Calculated properties

GGA-PBE gives cubic CsPbF3 in Pm-3m a hole eff. mass (directional harmonic avg.) of 0.364 m0.
r²SCAN gives monoclinic ordered AlAs$_{0.5}$Sb$_{0.5}$ in #8 (ordered Cm structure with 61% unlike-atom pairs) a hole eff. mass (directional harmonic avg.) of 0.222 m0.
GGA-PBEsol predicts that tetragonal ordered CdSe$_{0.5}$S$_{0.5}$ in #115 (+1% axial strain in the [100] direction) has a hole eff. mass (directional harmonic avg.) of 0.194 m0, a ΔE vs. the undeformed cell of 0.309 meV/atom and a stress along the uniaxial loading direction (positive for tension) of 0.464 GPa.
GGA-PBEsol predicts that Ga7AlP8 in P3m1 (-3% biaxial strain in the (0001) plane, other dimensions held) has a hole eff. mass (directional harmonic avg.) of 0.300 m0, a ΔE vs. the undeformed cell of 26.72 meV/atom and a mean in-plane normal stress in the tension-positive convention of -7.359 GPa.